Relaxed structures from a DFT study of an O vacancy near the interface of amorphous ZrO2 on amorphous SiO2

They can include metastable forms and reference structures, such as a clean host or a free molecule. Learned potentials proposed many of the starting structures, and made any amorphous part.

A periodic cell (O149Si35Zr40, charge +1, net moment 1 μB), relaxed in r2SCAN:
224
Lattice="11 0 0 0 11 0 0 0 24.5741" pbc="T T T"
O 5.248 10.179 0.017
O 6.972 3.765 0.138
Zr 8.043 7.37 0.115
Si 7.897 2.422 0.236
O 0.525 8.919 0.203
Zr 3.318 10.949 0.175
O 1.258 3.253 0.513
Zr 4.266 7.771 0.844
O 1.541 0.414 1.019
O 6.932 1.312 0.981
O 9.261 2.825 1.058
Zr 10.606 4.664 1.157
O 6.199 8.023 1.236
Zr 10.729 10.475 1.164
O 8.979 8.755 1.397
O 8.739 5.861 1.468
Zr 7.207 10.1 1.515
O 3.907 0.961 1.851
O 3.232 9.292 1.941
O 8.982 0.195 1.956
Zr 2.139 2.158 2.148
O 0.654 5.929 2.279
O 3.498 6.769 2.475
O 4.161 3.428 2.568
Zr 5.644 2.019 2.763
O 0.241 9.192 2.815
O 0.184 1.508 2.897
O 7.374 3.071 3.021
O 5.765 10.815 2.956
Zr 9.253 1.94 3.14
O 9.829 4.171 3.24
Zr 7.906 5.057 3.215
Zr 1.721 7.742 3.229
O 7.534 9.184 3.345
Zr 9.388 8.378 3.421
O 1.548 3.55 3.472
Zr 3.696 10.48 3.559
Zr 4.008 5.144 3.73
O 5.993 5.554 3.715
O 2.528 1.046 3.969
O 8.206 0.642 4.409
Zr 0.391 5.096 4.373
O 8.402 6.715 4.351
O 10.976 7.234 4.442
O 2.234 6.041 4.631
O 2.719 8.829 4.582
O 5.396 1.704 4.711
Zr 6.682 10.162 4.917
Zr 1.155 2.065 5.117
O 10.027 2.383 5.238
O 9.308 9.173 5.345
O 4.678 10.213 5.289
O 3.884 3.891 5.395
O 7.66 4.457 5.521
O 6.193 8.215 5.541
O 0.318 0.21 5.699
O 4.508 6.313 5.686
Zr 6.578 6.251 5.796
O 1.265 3.957 5.903
O 10.198 5.387 6.069
Zr 9.241 0.393 6.153
Zr 9.868 7.395 6.294
Zr 4.167 8.403 6.263
Zr 4.5 2.22 6.455
O 2.441 1.642 6.738
Zr 9.101 3.684 6.66
Zr 2.795 5.179 6.701
O 7.34 10.684 6.776
O 8.113 6.822 7.167
O 0.509 8.113 7.249
Zr 0.943 10.161 7.25
O 8.442 1.872 7.276
O 2.865 9.713 7.452
O 3.229 7.023 7.621
O 4.931 0.57 7.665
O 5.976 2.894 7.716
O 9.92 10.383 7.867
O 5.155 8.761 8.009
O 3.469 3.696 8.055
O 1.273 5.535 8.125
O 0.114 3.03 8.186
O 5.887 5.766 8.205
Zr 6.832 0.986 8.369
O 8.899 4.276 8.592
Zr 1.9 2.246 8.703
O 1.069 0.385 8.846
Zr 1.69 7.431 8.939
Zr 7.862 6.049 9.094
Zr 4.063 10.358 9.11
Zr 5.177 3.99 9.403
Zr 10.903 4.634 9.413
O 9.868 6.522 9.437
Zr 4.95 7.362 9.442
O 3.452 1.319 9.692
O 8.485 1.09 9.803
O 3.231 8.505 9.799
O 6.137 10.444 9.752
O 6.995 7.625 9.924
O 0.464 8.909 9.853
Zr 10.213 10.749 9.887
O 3.858 5.777 10.115
O 6.043 2.205 10.208
O 6.95 4.621 10.33
O 1.452 3.55 10.522
O 1.145 6.23 10.621
Zr 8.038 2.873 10.771
O 9.136 9.256 10.899
O 9.882 3.742 11.092
Zr 10.463 7.594 11.143
O 10.912 0.975 11.234
O 4.066 3.645 11.229
Zr 7.11 9.351 11.166
O 5.169 8.286 11.443
O 3.942 10.559 11.45
Zr 4.218 1.659 11.621
Zr 2.685 5.087 11.658
O 8.947 6.546 12.059
Zr 0.276 2.645 12.169
Si 4.216 9.246 12.35
O 7.373 10.842 12.418
O 2.397 1.864 12.586
O 7.948 2.376 12.656
O 0.488 7.412 12.824
O 5.49 1.57 13.107
O 2.922 8.627 13.096
O 7.3 8.105 13.191
Si 7.043 1.165 13.273
O 3.55 5.852 13.295
O 1.065 4.243 13.435
Si 8.415 6.926 13.514
O 5.226 9.642 13.595
O 0.316 1.757 13.999
Si 1.862 1.344 14.058
O 2.06 10.777 14.185
Si 6.203 8.592 14.332
O 7.786 5.727 14.402
Si 0.123 7.384 14.383
O 9.52 7.649 14.468
Si 2.322 9.24 14.484
O 9.72 4.02 14.686
Si 4.412 5.955 14.653
O 5.442 7.225 14.678
O 7.374 0.907 14.836
Si 0.308 4.432 14.895
O 5.149 4.516 14.857
O 0.972 8.577 15.05
O 2.76 2.083 15.167
O 0.459 6.024 15.176
Si 8.452 4.68 15.463
O 7.087 9.336 15.471
O 3.413 9.108 15.664
Si 7.682 10.792 15.933
O 7.284 3.699 16.036
O 3.621 6.195 16.069
Si 5.663 3.748 16.196
O 9.269 10.915 16.305
O 5.028 2.266 16.409
O 0.684 3.742 16.351
Si 3.481 1.832 16.585
O 9.118 5.392 16.761
O 3.263 0.318 17.066
O 0.402 1.222 17.148
Si 3.491 9.739 17.137
O 7.015 0.099 17.372
Si 1.017 2.701 17.542
O 5.074 4.552 17.494
Si 4.356 6.012 17.51
Si 10.05 0.456 17.597
O 2.628 2.683 17.68
O 4.967 9.523 17.68
Si 9.102 6.657 17.765
O 5.612 6.994 17.811
O 2.501 8.957 18.145
Si 6.248 10.119 18.387
O 3.259 6.386 18.641
O 10.252 10.203 18.628
O 9.351 1.5 18.709
O 10.452 6.81 18.658
O 7.941 6.351 18.876
O 7.119 8.833 18.858
Si 6.643 7.28 19.019
O 0.455 2.906 19.111
Si 2.773 7.815 19.267
O 5.9 0.011 19.682
Si 10.278 2.12 19.89
Si 10.873 7.289 20.14
O 1.439 7.573 20.086
Si 9.803 10.169 20.18
O 3.875 8.396 20.324
O 6.048 6.992 20.493
O 10.192 8.708 20.679
O 8.326 10.572 20.658
Si 6.914 0.371 20.869
O 10.681 0.561 20.886
O 7.168 1.955 20.906
O 9.549 2.955 21.03
O 10.515 6.164 21.249
Si 4.784 7.524 21.346
O 3.873 6.296 21.85
Si 8.138 2.829 21.855
O 7.538 4.279 22.164
O 6.216 10.927 22.247
Si 0.296 0.516 22.591
O 0.947 2.006 22.632
O 5.349 8.441 22.578
O 1.347 10.248 22.559
Si 10.685 6.541 22.83
O 1.075 7.429 22.8
O 2.465 4.228 22.929
O 5.034 4.271 23.035
Si 3.737 5.245 23.082
O 8.303 2.049 23.269
O 9.418 7.398 23.306
Si 6.099 9.702 23.268
Si 6.551 4.659 23.41
Si 1.441 8.836 23.482
Si 1.956 2.855 23.62
O 10.301 0.226 23.787
O 6.706 6.198 23.767
O 10.761 5.291 23.864
O 3.148 1.798 23.954
O 3.003 8.947 23.955
O 7.507 9.37 23.977
O 3.727 6.129 24.426

A periodic cell (O149Si35Zr40), relaxed in r2SCAN:
224
Lattice="11 0 0 0 11 0 0 0 24.5741" pbc="T T T"
Zr 8.079 7.371 0.085
Si 8.081 2.358 0.182
O 7.095 3.668 0.158
Zr 3.299 10.772 0.222
O 0.809 8.672 0.5
O 1.257 3.324 0.56
O 7.12 1.229 0.935
Zr 4.376 7.607 0.876
O 9.388 2.802 1.087
Zr 10.644 4.693 1.134
O 1.611 0.291 1.325
O 6.295 8.028 1.251
Zr 10.821 10.308 1.28
O 8.763 5.824 1.415
O 9.08 8.704 1.43
Zr 7.33 10.088 1.503
O 4.001 0.877 1.876
O 3.391 9.245 1.925
O 9.131 0.152 2.066
Zr 2.282 2.171 2.095
O 0.626 5.979 2.345
O 4.222 3.353 2.471
O 3.486 6.686 2.476
Zr 5.73 1.952 2.664
O 5.886 10.807 2.932
O 7.449 3.006 2.99
O 0.264 9.14 3.011
O 0.306 1.685 3.052
Zr 7.879 4.996 3.095
Zr 9.341 1.945 3.157
Zr 1.739 7.692 3.246
O 9.853 4.197 3.251
O 7.623 9.18 3.369
O 1.785 3.679 3.464
Zr 9.418 8.304 3.507
Zr 3.744 10.486 3.531
O 5.941 5.467 3.615
Zr 3.914 5.007 3.673
O 2.652 1.107 4.009
O 8.337 6.644 4.268
Zr 0.381 5.104 4.407
O 8.278 0.636 4.451
O 5.463 1.725 4.638
O 10.967 7.183 4.593
O 2.767 8.823 4.558
O 2.245 6.063 4.666
Zr 6.748 10.171 4.897
Zr 1.189 2.103 5.06
O 4.746 10.226 5.239
O 10.03 2.433 5.286
O 3.904 3.924 5.418
O 7.601 4.411 5.455
O 6.228 8.235 5.499
O 9.318 9.074 5.461
Zr 6.604 6.268 5.621
O 0.336 0.242 5.675
O 4.559 6.317 5.75
O 1.283 3.984 5.921
Zr 9.281 0.437 6.189
O 10.181 5.36 6.153
Zr 4.196 8.413 6.224
Zr 4.511 2.196 6.335
Zr 9.87 7.358 6.478
Zr 9.003 3.715 6.641
O 2.465 1.689 6.718
Zr 2.801 5.232 6.721
O 7.388 10.669 6.791
O 8.012 6.691 7.187
Zr 1.007 10.128 7.166
O 8.441 1.882 7.311
O 2.938 9.818 7.251
O 0.525 8.12 7.401
O 4.935 0.59 7.572
O 5.972 2.882 7.649
O 3.164 7.087 7.635
O 10.003 10.414 7.883
O 5.115 8.791 7.992
O 3.436 3.756 8.068
O 0.069 2.983 8.214
O 1.268 5.536 8.243
Zr 6.815 0.961 8.322
O 5.711 5.743 8.481
O 8.84 4.288 8.616
Zr 1.895 2.268 8.66
O 1.26 0.279 8.821
Zr 3.951 10.478 9.004
Zr 1.702 7.371 9.147
Zr 7.749 6.047 9.23
Zr 5.174 3.883 9.325
O 9.811 6.625 9.328
Zr 10.829 4.615 9.376
Zr 4.825 7.443 9.427
O 3.515 1.461 9.666
O 3.123 8.729 9.711
O 6.012 10.502 9.694
O 8.47 0.988 9.783
O 6.869 7.717 9.848
Zr 10.234 10.707 9.872
O 0.406 8.849 10.067
O 6.068 2.167 10.172
O 3.348 6.171 10.177
O 6.925 4.533 10.355
O 1.421 3.582 10.465
Zr 8.059 2.826 10.69
O 9.027 9.263 10.833
O 0.858 6.27 10.912
O 10.957 1.012 11.119
O 4.081 3.783 11.136
O 9.853 3.775 11.064
Zr 10.247 7.566 11.097
Zr 6.99 9.436 11.073
O 5.06 8.378 11.423
O 3.905 10.683 11.518
Zr 4.232 1.75 11.623
O 8.527 6.425 11.623
Zr 2.591 5.098 11.705
Zr 0.258 2.673 12.091
Si 4.142 9.335 12.375
O 7.256 10.868 12.372
O 2.406 1.999 12.543
O 8.013 2.359 12.578
O 5.524 1.702 13.097
Si 8.27 6.863 13.145
O 7.242 8.139 13.091
O 2.809 8.689 13.06
Si 7.06 1.212 13.239
O 1.059 4.384 13.218
O 3.514 5.939 13.267
O 9.763 7.551 13.472
O 5.145 9.653 13.648
O 0.321 1.863 13.924
Si 1.869 1.457 14.018
O 2.038 10.881 14.086
O 7.848 5.83 14.287
Si 6.208 8.634 14.315
O 9.712 4.09 14.404
Si 2.157 9.335 14.419
Si 4.373 6.024 14.627
Si 0.283 4.563 14.667
O 5.456 7.258 14.664
O 0.683 8.75 14.681
O 7.492 0.941 14.755
O 5.085 4.573 14.801
O 0.404 6.165 14.923
Si 10.642 7.563 14.917
O 2.795 2.175 15.094
Si 8.456 4.657 15.287
O 7.155 9.385 15.389
O 3.09 9.157 15.715
O 7.242 3.728 15.821
Si 7.727 10.861 15.918
O 0.785 3.886 16.015
O 3.562 6.269 16.021
Si 5.636 3.828 16.145
O 9.703 7.729 16.22
O 4.942 2.391 16.45
O 9.261 10.931 16.415
Si 3.373 1.975 16.593
O 9.185 5.279 16.574
O 3.079 0.453 17.035
O 0.316 1.479 17.025
O 6.855 0.276 17.197
Si 3.332 9.877 17.152
Si 0.875 2.986 17.383
O 5.16 4.734 17.42
Si 9.348 6.633 17.433
Si 4.33 6.137 17.456
Si 9.97 0.789 17.644
O 2.505 2.892 17.599
O 4.844 9.762 17.618
O 5.494 7.235 17.684
O 7.99 6.852 18.235
O 2.467 9.051 18.234
O 9.07 1.931 18.319
Si 6.137 10.383 18.309
O 10.534 6.7 18.513
O 3.226 6.447 18.598
O 0.097 3.548 18.65
Si 6.652 7.53 18.771
O 7.004 9.103 18.77
O 10.351 10.681 18.781
Si 9.419 3.44 19.147
Si 2.747 7.85 19.297
O 5.904 0.282 19.617
Si 10.809 7.275 20.004
O 1.379 7.611 20.066
O 6.167 7.057 20.259
O 9.956 8.624 20.315
Si 9.87 10.248 20.256
O 3.883 8.325 20.369
O 8.366 10.734 20.606
Si 6.954 0.493 20.833
O 9.623 2.838 20.816
O 7.119 2.062 21.073
O 10.511 6.202 21.196
Si 4.938 7.46 21.259
O 10.87 10.9 21.363
Si 8.36 2.834 21.787
O 4.118 6.181 21.829
O 6.244 10.877 22.151
O 7.793 4.293 22.251
O 5.53 8.364 22.496
Si 0.401 0.353 22.799
O 0.988 1.88 22.815
Si 10.684 6.583 22.764
O 1.058 7.506 22.767
O 2.614 4.111 22.941
O 5.211 4.14 23.003
Si 3.917 5.114 23.053
O 1.7 10.293 23.138
O 8.569 2.046 23.243
Si 6.152 9.695 23.205
O 9.435 7.459 23.26
Si 6.712 4.572 23.417
Si 1.982 2.82 23.702
Si 1.609 8.676 23.691
O 6.77 6.113 23.844
O 10.805 5.372 23.857
O 10.419 0.04 24.023
O 3.197 8.643 24.028
O 7.545 9.385 23.991
O 3.105 1.807 24.309
O 3.891 5.959 24.43
O 5.257 10.206 24.487

A periodic cell (O149Si35Zr40, charge +1, net moment 1 μB), relaxed in r2SCAN:
224
Lattice="11 0 0 0 11 0 0 0 24.5741" pbc="T T T"
Zr 8.05 7.371 0.115
Si 8.069 2.384 0.181
O 7.071 3.686 0.189
Zr 3.3 10.786 0.196
O 0.802 8.672 0.503
O 1.241 3.304 0.55
O 7.124 1.231 0.895
Zr 4.359 7.609 0.873
O 9.386 2.802 1.069
Zr 10.645 4.689 1.145
O 1.597 0.303 1.29
O 6.274 8.08 1.263
Zr 10.819 10.315 1.281
O 8.755 5.812 1.403
O 9.063 8.691 1.429
Zr 7.322 10.097 1.503
O 3.989 0.891 1.851
O 3.397 9.254 1.899
O 9.127 0.151 2.061
Zr 2.267 2.172 2.096
O 0.625 5.976 2.346
O 4.208 3.362 2.467
O 3.488 6.702 2.486
Zr 5.716 1.964 2.659
O 5.879 10.825 2.918
O 0.299 1.671 3.044
O 7.447 2.997 2.975
O 0.255 9.147 3.004
Zr 7.875 4.989 3.096
Zr 9.338 1.941 3.159
O 9.85 4.192 3.244
Zr 1.727 7.691 3.249
O 7.622 9.201 3.374
O 1.764 3.671 3.462
Zr 9.411 8.314 3.514
Zr 3.74 10.485 3.514
O 5.94 5.469 3.6
Zr 3.915 5.017 3.675
O 2.644 1.102 3.993
O 8.332 6.65 4.252
Zr 0.377 5.1 4.411
O 8.279 0.642 4.453
O 2.766 8.827 4.543
O 5.461 1.734 4.631
O 10.964 7.184 4.591
O 2.239 6.062 4.666
Zr 6.739 10.189 4.897
Zr 1.19 2.101 5.06
O 4.737 10.233 5.227
O 10.032 2.437 5.282
O 3.903 3.925 5.412
O 7.601 4.415 5.434
O 6.226 8.246 5.494
O 9.324 9.076 5.468
Zr 6.604 6.281 5.605
O 0.337 0.244 5.675
O 4.558 6.322 5.733
O 1.285 3.982 5.923
Zr 9.284 0.435 6.192
O 10.178 5.359 6.151
Zr 4.195 8.417 6.217
Zr 4.517 2.204 6.336
Zr 9.876 7.359 6.478
Zr 8.995 3.715 6.631
O 2.473 1.687 6.71
Zr 2.803 5.234 6.718
O 7.389 10.67 6.791
O 8.009 6.69 7.174
O 2.941 9.817 7.247
Zr 1.008 10.129 7.166
O 8.447 1.882 7.313
O 0.529 8.12 7.402
O 4.942 0.591 7.568
O 3.166 7.089 7.629
O 5.982 2.883 7.652
O 10.007 10.416 7.886
O 5.12 8.791 7.988
O 3.444 3.753 8.061
O 0.076 2.977 8.219
O 1.27 5.537 8.241
Zr 6.821 0.959 8.323
O 5.709 5.746 8.473
O 8.847 4.289 8.607
Zr 1.905 2.266 8.65
O 1.271 0.278 8.821
Zr 3.95 10.479 8.995
Zr 1.709 7.374 9.143
Zr 7.743 6.042 9.203
Zr 5.179 3.886 9.322
O 9.801 6.623 9.33
Zr 10.833 4.613 9.37
Zr 4.833 7.448 9.427
O 3.522 1.46 9.662
O 3.131 8.73 9.712
O 6.015 10.499 9.697
O 8.475 0.988 9.791
O 6.879 7.705 9.865
Zr 10.239 10.701 9.874
O 0.407 8.846 10.064
O 6.068 2.166 10.18
O 3.357 6.171 10.172
O 6.933 4.532 10.344
O 1.432 3.581 10.464
Zr 8.062 2.825 10.693
O 9.029 9.26 10.837
O 0.862 6.269 10.905
O 10.968 0.992 11.136
O 4.088 3.784 11.134
O 9.864 3.761 11.061
Zr 10.244 7.559 11.088
Zr 6.993 9.437 11.074
O 5.065 8.379 11.431
O 3.909 10.686 11.527
Zr 4.251 1.749 11.612
Zr 2.601 5.102 11.693
O 8.554 6.406 11.675
Zr 0.276 2.664 12.072
Si 4.143 9.336 12.377
O 7.26 10.859 12.392
O 2.421 1.997 12.543
O 8.015 2.358 12.585
O 5.526 1.702 13.107
O 7.249 8.136 13.109
O 2.804 8.692 13.061
Si 7.06 1.212 13.24
O 1.056 4.398 13.208
Si 8.29 6.873 13.183
O 3.521 5.935 13.27
O 9.772 7.585 13.508
O 5.141 9.65 13.659
O 0.341 1.891 13.934
Si 1.882 1.456 14.009
O 2.021 10.879 14.103
Si 6.209 8.633 14.319
O 9.718 4.09 14.442
O 7.889 5.867 14.365
Si 2.165 9.333 14.425
Si 0.288 4.569 14.648
Si 4.384 6.019 14.624
O 5.463 7.257 14.68
O 0.701 8.747 14.746
O 7.486 0.953 14.769
O 5.106 4.569 14.797
Si 10.647 7.567 14.941
O 0.393 6.16 14.951
O 2.811 2.157 15.1
Si 8.473 4.659 15.329
O 7.159 9.392 15.4
O 3.122 9.155 15.705
O 7.26 3.718 15.843
Si 7.734 10.863 15.909
O 0.815 3.899 16.003
O 3.574 6.247 16.025
Si 5.65 3.817 16.134
O 9.698 7.707 16.251
O 4.979 2.366 16.439
O 9.289 10.959 16.385
Si 3.418 1.945 16.581
O 9.183 5.219 16.669
O 3.106 0.439 17.055
O 0.35 1.484 17.056
Si 3.373 9.859 17.141
O 6.943 0.269 17.246
Si 0.948 2.995 17.327
O 5.173 4.707 17.422
Si 4.344 6.114 17.456
Si 9.356 6.617 17.455
Si 10.048 0.683 17.633
O 2.553 2.882 17.587
O 4.899 9.757 17.57
O 5.514 7.206 17.693
O 2.516 9.032 18.227
O 8.008 6.784 18.302
Si 6.175 10.352 18.31
O 9.255 1.833 18.514
O 10.537 6.631 18.542
O 0.177 3.616 18.627
O 3.241 6.419 18.601
O 10.405 10.53 18.726
Si 6.66 7.494 18.793
O 7.029 9.064 18.772
Si 2.769 7.829 19.291
O 5.923 0.245 19.62
Si 10.285 2.604 19.581
Si 10.835 7.226 20.022
O 1.394 7.597 20.052
Si 9.902 10.174 20.234
O 6.167 7.022 20.275
O 9.957 8.562 20.337
O 3.898 8.309 20.364
O 8.412 10.737 20.526
Si 7.002 0.483 20.802
O 9.491 3.282 20.828
O 7.194 2.069 20.963
O 10.535 6.152 21.205
Si 4.941 7.452 21.272
O 10.868 10.878 21.338
Si 8.232 2.97 21.803
O 4.12 6.177 21.853
O 7.577 4.374 22.249
O 6.342 10.912 22.154
O 5.547 8.398 22.465
Si 0.381 0.327 22.796
O 0.927 1.874 22.789
Si 10.663 6.563 22.777
O 1.009 7.524 22.763
O 2.523 4.117 22.902
O 5.09 4.13 23.129
Si 3.813 5.13 23.081
O 1.68 10.287 23.127
O 8.544 2.162 23.203
O 9.361 7.38 23.238
Si 6.174 9.716 23.194
Si 6.578 4.611 23.509
Si 1.939 2.808 23.679
Si 1.599 8.674 23.695
O 10.807 5.354 23.86
O 10.378 0.02 24
O 6.621 6.142 23.961
O 3.191 8.651 24.009
O 7.55 9.383 23.992
O 3.083 1.794 24.234
O 3.729 5.986 24.44
O 5.253 10.247 24.438

A periodic cell (O149Si35Zr40), relaxed in r2SCAN:
224
Lattice="11 0 0 0 11 0 0 0 24.5741" pbc="T T T"
O 7.051 3.719 0.003
O 5.23 10.243 0.002
Si 8.015 2.403 0.101
Zr 8.019 7.382 0.095
Zr 3.259 10.828 0.232
O 0.719 8.749 0.486
O 1.191 3.328 0.575
O 7.061 1.28 0.855
Zr 4.301 7.651 0.922
O 9.31 2.832 1.022
Zr 10.588 4.702 1.16
O 6.232 8.003 1.217
O 1.574 0.335 1.27
Zr 10.766 10.392 1.31
O 9.02 8.76 1.388
O 8.691 5.895 1.488
Zr 7.256 10.13 1.481
O 3.955 0.92 1.883
O 9.023 0.178 2.037
O 3.325 9.288 1.957
Zr 2.22 2.185 2.11
O 0.618 5.959 2.32
O 4.164 3.401 2.514
O 3.445 6.739 2.529
Zr 5.663 1.995 2.719
O 5.835 10.836 2.947
O 0.204 1.603 2.983
O 7.382 3.058 2.971
O 0.198 9.181 2.99
Zr 9.258 1.956 3.131
O 9.809 4.188 3.231
Zr 7.855 5.044 3.201
Zr 1.676 7.73 3.281
O 7.514 9.139 3.308
Zr 9.334 8.31 3.424
O 1.644 3.616 3.466
Zr 3.72 10.509 3.557
Zr 3.928 5.075 3.722
O 5.93 5.502 3.689
O 2.557 1.077 3.976
O 8.186 0.648 4.414
Zr 0.358 5.082 4.389
O 8.339 6.678 4.365
O 10.923 7.195 4.489
O 2.718 8.844 4.592
O 5.355 1.747 4.66
O 2.186 6.055 4.673
Zr 6.715 10.12 4.899
Zr 1.132 2.067 5.062
O 9.991 2.402 5.243
O 9.217 9.139 5.344
O 4.713 10.222 5.277
O 3.857 3.897 5.405
O 7.612 4.43 5.505
O 6.173 8.19 5.533
O 0.285 0.213 5.672
O 4.471 6.315 5.681
Zr 6.529 6.221 5.783
O 1.241 3.945 5.901
Zr 9.215 0.407 6.144
O 10.162 5.374 6.105
Zr 9.826 7.388 6.32
Zr 4.154 8.411 6.25
Zr 4.468 2.205 6.424
O 2.418 1.638 6.71
Zr 9.054 3.682 6.659
Zr 2.764 5.196 6.696
O 7.31 10.688 6.774
O 8.054 6.804 7.16
O 0.49 8.114 7.226
Zr 0.919 10.163 7.218
O 8.411 1.869 7.278
O 2.841 9.727 7.443
O 3.196 7.044 7.606
O 4.892 0.574 7.657
O 5.938 2.895 7.692
O 9.887 10.361 7.83
O 3.435 3.697 8.04
O 5.125 8.769 8.013
O 1.254 5.544 8.131
O 0.057 3.047 8.16
O 5.841 5.77 8.202
Zr 6.792 0.993 8.351
O 8.832 4.269 8.602
Zr 1.861 2.264 8.655
O 1.011 0.413 8.794
Zr 1.667 7.446 8.925
Zr 7.816 6.06 9.087
Zr 4.02 10.372 9.108
Zr 5.127 4.007 9.383
Zr 10.851 4.65 9.378
O 9.826 6.541 9.385
Zr 4.911 7.377 9.451
O 3.391 1.323 9.685
O 8.45 1.109 9.786
O 3.193 8.523 9.795
O 0.435 8.942 9.793
O 6.085 10.469 9.755
Zr 10.166 10.771 9.838
O 6.955 7.631 9.939
O 3.802 5.792 10.077
O 6 2.222 10.188
O 6.896 4.642 10.334
O 1.419 3.56 10.452
O 1.094 6.274 10.639
Zr 7.988 2.899 10.748
O 9.083 9.278 10.826
O 9.846 3.747 11.051
Zr 10.437 7.658 11.101
O 10.91 0.952 11.205
O 4.025 3.663 11.211
Zr 7.069 9.382 11.162
O 5.125 8.315 11.451
O 3.89 10.579 11.469
Zr 4.195 1.677 11.608
Zr 2.625 5.095 11.646
Zr 0.259 2.649 12.075
O 8.98 6.586 12.07
Si 4.2 9.282 12.382
O 7.395 10.882 12.391
O 2.383 1.899 12.586
O 7.926 2.412 12.638
O 0.409 7.775 12.802
O 5.485 1.587 13.08
O 1.03 4.37 13.187
O 3.505 5.914 13.247
O 7.286 8.158 13.15
O 2.96 8.652 13.2
Si 7.041 1.188 13.264
Si 8.407 6.997 13.499
O 5.257 9.719 13.575
Si 1.785 1.329 14.017
O 0.295 1.926 13.964
O 1.726 10.741 13.969
O 7.728 5.8 14.343
Si 6.216 8.656 14.318
Si 0.075 7.54 14.357
O 9.468 7.741 14.485
Si 2.253 9.338 14.506
O 9.681 4.128 14.569
Si 4.372 6.038 14.601
O 5.404 7.309 14.632
Si 0.281 4.531 14.659
O 7.38 0.924 14.824
O 5.091 4.585 14.788
O 0.431 6.103 14.957
O 2.769 1.796 15.183
O 0.999 8.578 15.165
Si 8.399 4.734 15.374
O 7.129 9.369 15.448
O 3.355 9.493 15.669
O 7.237 3.724 15.908
Si 7.717 10.83 15.945
O 0.833 3.834 16.006
O 3.593 6.288 16.023
Si 5.62 3.792 16.107
O 5.011 2.306 16.323
O 9.286 0.001 16.35
Si 3.489 1.849 16.623
O 8.972 5.475 16.691
O 0.41 1.415 17.067
Si 3.499 9.86 17.228
Si 1.025 2.918 17.319
O 6.989 0.081 17.367
O 3.372 0.448 17.398
O 5.037 4.583 17.412
O 2.628 2.864 17.547
Si 4.347 6.058 17.451
Si 9.997 0.792 17.587
O 5.642 6.989 17.712
O 4.969 9.475 17.709
O 2.483 8.993 18.132
O 9.156 2.072 18.19
Si 9.078 5.478 18.308
Si 6.292 10.052 18.384
O 3.284 6.436 18.61
O 0.308 3.47 18.67
O 10.262 6.53 18.674
O 7.193 8.747 18.769
O 10.216 10.75 18.806
O 7.746 6.09 18.973
Si 6.626 7.229 18.968
Si 9.714 3.352 19.071
Si 2.701 7.827 19.241
O 5.948 10.904 19.708
O 1.309 7.508 19.921
Si 10.745 7.23 20.04
O 10.007 8.64 20.346
Si 9.86 10.243 20.297
O 5.915 7.06 20.412
O 3.697 8.402 20.399
O 9.499 3.048 20.675
O 8.356 10.637 20.729
Si 6.939 0.387 20.879
O 7.139 1.981 20.869
O 10.469 6.199 21.272
O 10.853 10.988 21.343
Si 4.709 7.565 21.351
Si 8.233 2.862 21.681
O 3.859 6.324 21.945
O 7.597 4.299 22.045
O 6.221 0.002 22.271
O 5.362 8.504 22.519
Si 0.362 0.399 22.811
O 0.924 1.936 22.805
Si 10.645 6.646 22.823
O 1.017 7.568 22.763
O 5.095 4.244 22.926
O 2.503 4.175 22.98
O 8.519 2.122 23.124
Si 3.789 5.187 23.108
O 1.657 10.344 23.123
Si 6.615 4.634 23.297
O 9.396 7.533 23.281
Si 6.078 9.756 23.26
Si 1.919 2.853 23.719
O 6.763 6.169 23.701
Si 1.549 8.741 23.703
O 10.744 5.428 23.898
O 10.362 0.096 24.017
O 7.479 9.391 23.983
O 3.132 8.694 24.06
O 3.07 1.846 24.271
O 3.845 5.967 24.518
